Calculated properties

Q: What does PBE0 give for TiZrSnS6 [R3]?
A: The calculated band gap is 1.85 eV.

Task: estimate the PBEsol result for Ca2LaPt2PdCd3 [Amm2] (remark: doubtful: the result may have an error that comes from the set-up or the analysis).
Answer: d_avg (Cd site to first-shell neighbours) 3.007 angstrom

Task: estimate the CAM-B3LYP result for Al5BNP3As2 [Pm] (remark: doubtful).
Answer: calculated direct gap E_g,dir 3.558 eV

Task: estimate the r2SCAN+rVV10 result for GeC [P63/mmc] (-3.6% [0001] uniaxial strain, lateral dimensions fixed).
Answer: strain energy E_s 2.470 meV per atom and uniaxial stress (tension positive) -1.298 GPa

Q: What does PBEsol+DMFT give for MnNi5 [P-62m] ((0001) biaxial strain, ε = -0.75%)?
A: The calculated band gap is 0.00 eV.

Q: What does r2SCAN give for NaFeSb2O6 [R3] (lattice fixed to that of NaFeBi2O6)?
A: The total magnetic moment per atom is 0.50 μB per atom.

Q: What does r2SCAN+D3(BJ) give for RbTaF6 [Cmme] (under 2.5 GPa)?
A: The calculated direct gap E_g,dir is 5.009 eV.

Q: What does HISS give for Rh2RuAl4 [R3m] (+2% biaxial strain in the (0001) plane)?
A: The strain energy E_s is 10.38 meV per atom and the average in-plane stress (tensile positive) is 5.453 GPa.

Task: estimate the B1WC result for SrPbH2O2ClBr [P3m1] (-0.8% strain applied along the [11-20] axis).
Answer: calculated band gap 4.06 eV

Q: What does SCAN+rVV10 give for CoCuO4 [I41md]?
A: The electronic density of states near the Fermi level (within about 0.4 eV) is 0.533 states/eV per atom, the spin polarisation near the Fermi level is -46.78 % and the maximum local spin moment is 0.634 μB.

Task: estimate the PBEsol+U result for PdFeCl4 [I-4] (up-up-down-down antiferromagnetic order).
Answer: maximum local spin moment 3.553 μB and total energy with respect to the ferromagnetically initialised state -1.550 meV per Fe atom

Q: What does HSE06 give for Fe13CoIr2 [P4/mmm]?
A: The total magnetic moment per atom is 2.65 μB per atom.

Q: What does PET-MAD-S 1.6 (machine-learned potential) give for HgPb4SSe4 [I4/m]?
A: The minimum optical phonon frequency ω_min at the Γ point (imaginary modes negative) is -27.89 1/cm.

Task: estimate the MS-B86bl result for SrBi2S4 [Cmcm].
Answer: median optical excitation energy 3.556 eV

Q: What does HSE06 give for an isolated sheet of VF3 (remark: doubtful: this k-mesh is coarse for a metal)?
A: The work function Φ is 6.62 eV.

Q: What does PBEsol give for CoAl2Ga2 [C2/m]?
A: The enthalpy of formation is -0.25 eV per atom.

Task: estimate the r2SCAN result for Rh2Ga2Sn [P-3m1].
Answer: electronic density of states near the Fermi level (within about 0.2 eV) 0.470 states/eV per atom, arithmetic mean of the Voigt and Reuss shear moduli 43.99 GPa, aggregate Young's modulus Y (VRH) 119.6 GPa, stiffness matrix element C11 209.1 GPa, stiffness matrix element C12 92.22 GPa and stiffness matrix element C13 107.4 GPa

Q: What does LDA give for Zr4Ag3Pd5Sn4 [P-43m] (remark: doubtful: it includes the strain energy of another functional's geometry)?
A: The enthalpy of formation is -0.53 eV per atom.

Task: estimate the PBEsol result for 1T-TaS2 [P-3m1] (-1.5% strain applied along the [11-20] axis).
Answer: electronic density of states near the Fermi level (within about 0.2 eV) 0.499 states/eV per atom and average electron speed at the Fermi level 5.301 10⁵ m/s

Task: estimate the HSE06 result for MgHfN2 [P3m1].
Answer: V/N 12.4 Å³ per atom

Task: estimate the PBEsol result for Ca3MgGa16 [Pm].
Answer: enthalpy of formation -0.27 eV per atom

Q: What does MS0 give for Hf2TiWNi2Si6 [Cm] (remark: doubtful: it includes the strain energy of another functional's geometry)?
A: The enthalpy of formation is -0.29 eV per atom.

Q: What does LDA give for TaCdI4 [C2/m] (remark: doubtful: a missing or small moment may come from starting with too little spin, or none)?
A: The calculated band gap is 0.00 eV.

Q: What does HSE06 give for La2Pd4P3 [I-4m2]?
A: The minimum optical phonon frequency ω_min at the Γ point (imaginary modes negative) is 68.41 1/cm.